First-principles data

Compound; System; Method; Remark; Result
a-InGaZnO (In:Ga:Zn = 4:2:3); Ga atom (bonded to 4 O at 1.81 to 1.92 Å) (the higher in coupling of 2 such), defect-free quenched configuration #4; DFT-r2SCAN; "such values missed their lab check; a learned potential made the glass"; "⁷¹Ga quadrupolar coupling constant C_Q 20.4 MHz; quadrupolar asymmetry parameter ηQ 0.61"
monoclinic Ga2O3; point defect Pd_Ga, lowest-energy configuration for each charge state; DFT-HSE06; "the supercell may bias an open shell's anisotropy; not checked against measurements"; "ΔE^f (q = -1, EF = Ev, hydrostatic, ΔV/V0 = -1.5%) 153 meV; ΔE^f (q = -1, EF = Ev, hydrostatic, ΔV/V0 = +1.5%) -152 meV; change in defect formation energy at -2% biaxial strain in the (001) plane for charge state -1, with the Fermi level at the VBM 293 meV; change in defect formation energy at +2% biaxial strain in the (001) plane for charge state -1, with the Fermi level at the VBM -427 meV; strain-induced shift in formation energy for charge state q = -1 with EF at the valence band maximum, uniaxial stress along [100], ε = -1% 34 meV; strain-induced shift in formation energy for charge state q = -1 with EF at the valence band maximum, uniaxial stress along [100], ε = +1% -37 meV"